First-principles data

TaGeSi (P4mm, #99) by PBEsol -> formation energy -0.38 eV per atom
LiRuCd<sub>2</sub> (Fm-3m, #225) by r2SCAN (remark: doubtful: it includes the strain energy of another functional's geometry) -> formation energy 0.08 eV per atom
GaB<sub>4</sub>P<sub>5</sub> (Cm, #8) by PBE (remark: doubtful: it includes the strain energy of another functional's geometry) -> formation energy -0.28 eV per atom
ordered GeS<sub>0.5</sub>Se<sub>0.5</sub> (R-3m, #166) by LDA -> formation energy -0.35 eV per atom
SnSb<sub>2</sub>Se<sub>2</sub>Te<sub>2</sub> (R3m, #160) by rev-vdW-DF2 -> formation energy -0.24 eV per atom
NiSiC (F-43m, #216) by LDA -> formation energy 0.79 eV per atom
PbZnI<sub>4</sub> (P3m1, #156) by PBEsol+D3 -> formation energy -0.95 eV per atom
Li<sub>2</sub>PtH<sub>4</sub> (I4/mmm, #139) by PBEsol -> formation energy -0.45 eV per atom